First-principles data

compound & symmetry & method & remark & formation energy [eV per atom] \\
\hline
Cu3Sn4 & C2/m & HSE06 & - & 0.02 \\
Mg$_{2}$Cd$_{3}$SSe$_{4}$ & No. 160 & r²SCAN & - & -1.06 \\
Ba2SrSO6 & Fm-3m & r²SCAN & - & -2.37 \\
Bi$_{4}$S$_{4}$Br$_{2}$ICl & No. 42 & r2SCAN+D4+SOC & - & -0.59 \\
Li$_{4}$In$_{3}$Ga & No. 123 & r²SCAN & - & -0.31 \\
Mg$_{2}$La$_{2}$Sb$_{2}$N & No. 139 & LDA & - & -1.12 \\
CaLaPd & I4mm & PBEsol & - & -0.43 \\
Sr$_{2}$CdSe$_{2}$F$_{2}$ & No. 115 & r²SCAN & - & -2.71 \\
HfP$_{2}$ & No. 191 & r2SCAN+SOC & - & -0.17 \\
SrGa$_{2}$S$_{4}$ & No. 97 & PBEsol & - & -1.19 \\
VMoF$_{6}$ & No. 148 & OFR2 & doubtful: it includes the strain energy of another functional's geometry & -2.59 \\
RbLiPtF6 & P312 & PBEsol & - & -2.15 \\